| compound | system | theory | remark | result |
|---|---|---|---|---|
| the reaction Ru(chd)(CO)3* → Ru(CO)3* + chd* on Ru(0001) precovered with 5.0 O per nm² | 1.59 nm² cell, chd: 1,3-cyclohexadiene | harmonic transition-state theory on rev-vdW-DF2 | this method missed its lab check on clean surfaces' barriers; the path may rise further; any barrier to entering the layer is left out; only an estimate, as no saddle converged; may be too fast, as any rise to the separated fragments isn't counted | log₁₀ of the reaction probability per gas-surface collision at 300 °C, without blocking by the layer -5.2 |
| reaction Mo(PhEt)2* → Mo(cyclo[C(CHCH3)CHCHCHCHCH])(PhEt)* + H* on Mo(110) precovered with 1.1 PhEt per nm² | 1.75 nm² cell, PhEt: ethylbenzene | harmonic transition-state theory on rev-vdW-DF2 | this method missed its lab check on clean surfaces' barriers; any barrier to entering the layer is left out; may be too fast, as any rise to the separated fragments isn't counted | log₁₀ of the reaction probability per gas-surface collision at 300 °C, without blocking by the layer 0.0 |
| C2H4(a) → CH2CH(a) + H(a) on the Ir(111) surface with a preadsorbed carbon density of 3.9 atoms/nm² | supercell area of 1.03 nm² | harmonic transition-state theory on RPBE//rev-vdW-DF2 | the search may have missed a lower arrangement of the layer; any barrier to entering the layer is left out | log₁₀ of the reaction probability per gas-surface collision at 300 °C, without blocking by the layer -6.2 |
| decomposition of surface-bound HCOOH to surface-bound HCOO and H on Rh(111) with 4.0 coadsorbed CH3C per nm² | supercell area of 1.01 nm² | harmonic transition-state theory on optB88-vdW//rev-vdW-DF2 | the same calculation in rev-vdW-DF2 missed its lab check on clean surfaces' barriers; any barrier to entering the layer is left out | log₁₀ of the reaction probability per gas-surface collision at 300 °C, without blocking by the layer 0.0 |
| reaction Cu(hfac)2* → Cu(CF3C(O)CC(CF3)O)(hfac)* + H* on Al-terminated θ-CuAl2(001) precovered with 21.9 Cu per nm² | 1.83 nm² cell, hfac: hexafluoroacetylacetonate | harmonic transition-state theory on rev-vdW-DF2 | this method missed its lab check on clean surfaces' barriers; the surface itself rearranges; counts from the reactant's rearranged layer; the layer is metastable; may be too fast, as any rise to the separated fragments isn't counted | log10 γ at 300 °C, γ = reaction probability per gas-surface collision 0.0 |
| Al(CH3)3* → Al(CH3)2* + CH3* on Al/Ni-terminated NiAl(110) with 22.4 Ni/nm² preadsorbed | supercell area of 0.94 nm² | harmonic transition-state theory on optB88-vdW//rev-vdW-DF2 | the same calculation in rev-vdW-DF2 missed its lab check on clean surfaces' barriers; the surface itself rearranges; may be too fast, as any rise to the separated fragments isn't counted | log10 γ at 300 °C, γ = reaction probability per gas-surface collision 0.0 |
| C2H2* → CHC* + H* on Si/Ti-terminated Ti5Si3(0001) | - | harmonic transition-state theory on RPBE//rev-vdW-DF2 | the program warned about an electronic state; the barrier may be too low, as DFT didn't follow the whole path | log10 γ at 300 °C, γ = reaction probability per gas-surface collision 0.0 |
| the reaction SiH3N(CH3)2* → SiH2N(CH3)2* + H* on Co/Si-terminated CoSi(100) precovered with 1.3 iPr-amd per nm² | 1.56 nm² cell, iPr-amd: N,N'-diisopropylacetamidinate | harmonic transition-state theory on optB88-vdW//rev-vdW-DF2 | the same calculation in rev-vdW-DF2 missed its lab check on clean surfaces' barriers; may be too fast, as any rise to the separated fragments isn't counted | log₁₀ of the reaction probability per gas-surface collision at 300 °C, without blocking by the layer 0.0 |
| reaction SiCl2* → SiCl* + Cl* on Ni/Si-terminated NiSi(111) precovered with 3.5 Cl per nm² | supercell area of 1.16 nm² | harmonic transition-state theory on r2SCAN+rVV10//rev-vdW-DF2 | the same calculation in rev-vdW-DF2 missed its lab check on clean surfaces' barriers; the saddle has no imaginary mode on a rigid slab; the surface itself rearranges; the layer rearranges into a higher form than its reference, and a lower one may exist; any barrier to entering the layer is left out | log₁₀ of the reaction probability per gas-surface collision at 300 °C, without blocking by the layer 0.0 |
| the reaction SiH2I2* → SiH2I* + I* on Si-terminated NbSi2(10-12) | - | harmonic transition-state theory on r2SCAN+rVV10//rev-vdW-DF2 | the same calculation in rev-vdW-DF2 missed its lab check on barriers; it probably has a faster way to split | log10 γ at 300 °C, γ = reaction probability per gas-surface collision 0.0 |
| Si2H6* dissociation into SiH3SiH2* and H* on the Si-terminated (112) surface of tetragonal MoSi2 with 12.1 preadsorbed O atoms per nm² | supercell area of 1.24 nm² | harmonic transition-state theory on rev-vdW-DF2 | this method missed its lab check on clean surfaces' barriers; the layer has a lower arrangement that the search missed; the surface itself rearranges; may include a further rebuilding of the surface | log₁₀ of the reaction probability per gas-surface collision at 300 °C, without blocking by the layer -8.1 |
| Si3H8(ads) → SiH3SiH2(ads) + SiH3(ads) on IrSi(011) with Si termination, axes b < a < c | - | harmonic transition-state theory on RPBE//rev-vdW-DF2 | it probably has a faster way to split; only an estimate, as no saddle converged | log10 γ at 300 °C, γ = reaction probability per gas-surface collision -11.6 |